Compound; Symmetry; System; Theory; Near-Fermi-level density of states (DOS, window half-width ≈ 0.4 eV) [states/eV per atom]
tetragonal RuThSi₃; I4mm; aluminum atom occupying a silicon lattice site (Al_{Si}) (4-fold site), sublattice concentration 1/15; r²SCAN+D3(BJ)-ATM; 0.346
monoclinic Cu₂Ir₇Y₂La; C2/m; lutetium atom occupying an yttrium lattice site (Lu_{Y}), sublattice concentration 1/6; PBEsol; 0.722